| formula | space group | case | functional | remark | result |
|---|---|---|---|---|---|
| Bi3Ga4Sb | P-43m, No. 215 | - | r²SCAN | - | average DOS within approximately ±0.4 eV of the Fermi level 0.071 states/eV per atom; energy of mixing ΔE_mix (reference states: GaSb and GaBi, both in space group F-43m) 5.188 meV atom⁻¹ |
| Sr2Pt3Zn4In | C222 | Cd substituting for Zn (site 1 of 3), 1 in 12 | GGA-PBEsol | - | average DOS within approximately ±0.4 eV of the Fermi level 0.400 states/eV per atom |
| Mg4BC | P3m1, No. 156 | - | HSE | - | average DOS within approximately ±0.4 eV of the Fermi level 0.244 states/eV per atom |
| AuZn3Pt4 | Fmm2, No. 42 | - | r²SCAN | - | average DOS within approximately ±0.4 eV of the Fermi level 0.363 states/eV per atom; Voigt–Reuss–Hill shear modulus 39.57 GPa; Young's modulus E in the Hill approximation 110.8 GPa; energy of mixing ΔE_mix (reference states: PtZn and PtAu, both in space group Pmmn) 4.562 meV atom⁻¹; Poisson's ratio from the Hill-averaged bulk and shear moduli 0.401; polycrystalline P-wave velocity 3.833 km/s |
| Ga2PtHf2 | C2/m, No. 12 | - | GGA-PBEsol | - | average DOS within approximately ±0.4 eV of the Fermi level 0.597 states/eV per atom |
| MnFeAl2 | Cmcm | - | GGA-PBEsol | - | average DOS within approximately ±0.4 eV of the Fermi level 0.907 states/eV per atom; DOS spin polarization near EF -66.37 %; highest spin magnetic moment among all atomic sites 2.089 Bohr magnetons |
| Ca2MgTl4Al2 | C2/m | - | GGA-PBEsol | - | average DOS within approximately ±0.4 eV of the Fermi level 0.427 states/eV per atom |
| Ga9Cu2Ca3 | Immm, No. 71 | point defect Si_Ga (6-fold site), doped with 11.1% silicon | r²SCAN | - | average DOS within approximately ±0.4 eV of the Fermi level 0.291 states/eV per atom |
| Al4CuCo2Ru | P4/mmm, No. 123 | point defect Au_Co (site 1 of 2), sublattice concentration 1/8 | HSE | - | average DOS within approximately ±0.4 eV of the Fermi level 0.214 states/eV per atom |
| AgAuLaGe2 | I-4m2, No. 119 | point defect Ni_Au, doped with 20% nickel | HSE | - | average DOS within approximately ±0.4 eV of the Fermi level 0.248 states/eV per atom |
| AlY2CaO | P4/mmm, No. 123 | - | DFT-LDA | - | average DOS within approximately ±0.4 eV of the Fermi level 0.453 states/eV per atom |
| Pd2Ti | I4/mmm, No. 139 | point defect Pb_Pd, sublattice concentration 1/18 | GGA-PBEsol | - | average DOS within approximately ±0.4 eV of the Fermi level 0.575 states/eV per atom |
| Sc3Si5 | P1, No. 1 | neutral point defect V_Sc (10-fold site), supercell of 32 atoms | SCAN+rVV10 | - | average DOS within approximately ±0.4 eV of the Fermi level 0.333 states/eV per atom |
| Al3RuHf2 | R-3m, No. 166 | neutral point defect V_Al, supercell of 24 atoms | GGA-PBEsol | - | average DOS within approximately ±0.4 eV of the Fermi level 0.829 states/eV per atom |
| NiPt14V | P4/mmm, No. 123 | neutral point defect v_Pt (site 2 of 5), supercell of 32 atoms | GGA-PBEsol | - | average DOS within approximately ±0.4 eV of the Fermi level 1.320 states/eV per atom; DOS spin polarization near EF -2.23 %; highest spin magnetic moment among all atomic sites 0.508 Bohr magnetons |
| Zr8C3N2 | C2/m | - | r²SCAN | - | average DOS within approximately ±0.4 eV of the Fermi level 0.394 states/eV per atom |
| Heusler SnCo2Hf | Fm-3m, No. 225 | - | HSE | - | average DOS within approximately ±0.4 eV of the Fermi level 0.238 states/eV per atom; highest spin magnetic moment among all atomic sites 1.374 Bohr magnetons |
| MnScGe | P4/nmm, No. 129 | point defect Re_Mn, sublattice concentration 1/8 | HSE | - | average DOS within approximately ±0.4 eV of the Fermi level 0.448 states/eV per atom; DOS spin polarization near EF -9.49 %; cell spin magnetic moment 23.66 Bohr magnetons; highest spin magnetic moment among all atomic sites 3.798 Bohr magnetons |
| AgNiPd6 | P4/mmm, No. 123 | neutral point defect V_Pd (next to 4 Ag and 8 Pd), supercell of 32 atoms | HISS | doubtful: the cells may be in different spin or electronic states, so their differences needn't come from the stated change | average DOS within approximately ±0.4 eV of the Fermi level 0.370 states/eV per atom; DOS spin polarization near EF -50.11 %; cell spin magnetic moment 12.64 Bohr magnetons; highest spin magnetic moment among all atomic sites 1.636 Bohr magnetons |
| Ba2CuN2 | I4/mmm | neutral B interstitial, 25-atom cell | HSE | - | average DOS within approximately ±0.4 eV of the Fermi level 0.319 states/eV per atom |
| Pd3Pt4Ir | C2/m, No. 12 | neutral point defect V_Pd (next to 4 Pd and 8 Pt), supercell of 32 atoms | optB88-vdW | - | average DOS within approximately ±0.4 eV of the Fermi level 1.438 states/eV per atom |
| Ti2RhPtCuAgAl2 | I-4 | - | DFT-LDA | - | average DOS within approximately ±0.4 eV of the Fermi level 0.588 states/eV per atom |
| PtCoWTi | Pmmm, No. 47 | point defect Ta_Ti, sublattice concentration 1/8 | TM | - | average DOS within approximately ±0.4 eV of the Fermi level 0.840 states/eV per atom |
| PtCoBa2O6 | Fm-3m, No. 225 | point defect Cd_Co, sublattice concentration 1/4 | r²SCAN | not the ground state | average DOS within approximately ±0.4 eV of the Fermi level 0.418 states/eV per atom; DOS spin polarization near EF -83.69 %; cell spin magnetic moment 17 Bohr magnetons; highest spin magnetic moment among all atomic sites 2.936 Bohr magnetons |